{"formula": "ordered Mg0.25Hg0.25Zn0.5Te", "sg": "Amm2, #38", "case": "ε_biax = +2% in the (010) plane, all other strains zero", "xc": "r2SCAN meta-GGA", "E_strain [meV per atom]": 7.668, "direction-averaged in-plane stress σip (positive for tension) [GPa]": 1.918}
{"formula": "TiZr2C2", "sg": "Immm", "case": "+3% biaxial strain in the (001) plane, other dimensions held", "xc": "PET-OMat-S (machine-learned potential)", "E_strain [meV per atom]": 29.33, "direction-averaged in-plane stress σip (positive for tension) [GPa]": 10.02}
{"formula": "2H-ScCuO2", "sg": "P63/mmc", "case": "+3% shear strain between [11-20] and [1-100]", "xc": "MACE-MPA-0 (machine-learned potential)", "E_strain [meV per atom]": 2.536, "shearing stress [GPa]": 2.066}
{"formula": "ordered Sr0.5Ca0.5CuAs", "sg": "P-3m1, #164", "case": "uniaxial [0001] strain of +1.5%, laterally clamped", "xc": "PET-OMAD-S (machine-learned potential)", "E_strain [meV per atom]": 1.150, "uniaxial stress σ (positive in tension) [GPa]": 1.185}
{"formula": "LiCoN", "sg": "Pmn21, #31", "case": "ε_biax = +4.5% in the (010) plane, all other strains zero", "xc": "MACE-MPA-0 (machine-learned potential)", "E_strain [meV per atom]": 23.05, "direction-averaged in-plane stress σip (positive for tension) [GPa]": 7.561}
{"formula": "CuTi4Al5", "sg": "P4/mmm, #123", "case": "[001], [110] shear strain component = +1.5%", "xc": "PET-OMat-S (machine-learned potential)", "E_strain [meV per atom]": 1.192, "shearing stress [GPa]": 1.637}
{"formula": "Mo3S4", "sg": "R-3", "case": "-2.25% uniaxial strain along [1-100]", "xc": "DFT (PBEsol)", "E_strain [meV per atom]": 2.435, "uniaxial stress σ (positive in tension) [GPa]": -1.731}
{"formula": "MoCo3Si4", "sg": "R3", "case": "+3% biaxial strain in the (10-10) plane, other dimensions held", "xc": "MACE-MPA-0 (machine-learned potential)", "E_strain [meV per atom]": 29.04, "direction-averaged in-plane stress σip (positive for tension) [GPa]": 12.03}
{"formula": "Zr3Fe2Cu", "sg": "Cmmm, #65", "case": "under biaxial strain of -1% in the (001) plane", "xc": "EAM (force field)", "E_strain [meV per atom]": 1.141, "direction-averaged in-plane stress σip (positive for tension) [GPa]": -1.045}
{"formula": "ZrSnS2Se2", "case": "sheet, -0.5% biaxial strain in its plane", "xc": "r2SCAN meta-GGA", "E_strain [meV per atom]": 0.614, "average in-plane stress (tensile positive) [N/m]": -0.421}
{"formula": "WNi8", "sg": "I4/mmm, #139", "case": "+1.2% uniaxial strain parallel to [100]", "xc": "PET-OMat-S (machine-learned potential)", "E_strain [meV per atom]": 1.249, "uniaxial stress σ (positive in tension) [GPa]": 2.886}
{"formula": "TiMoRu2", "sg": "P4/mmm", "case": "+1.6% biaxial strain in the (100) plane, other dimensions held", "xc": "PET-MAD-S 1.6 (machine-learned potential)", "E_strain [meV per atom]": 10.77, "direction-averaged in-plane stress σip (positive for tension) [GPa]": 7.331}